First-principles data

r2SCAN+rVV10 predicts that tetragonal zinc tin phosphide Zn4SnP4 [P4_2/nmc, No. 137] (spin-restricted) has a volume per atom of 19.9 Å3/atom.
r2SCAN+rVV10 gives the tetragonal silver magnesium tin selenide Ag2MgSnSe4 (001) surface [I-42m, No. 121] (remark: may be polar) a surface energy per unit area of 1.02 J/m2.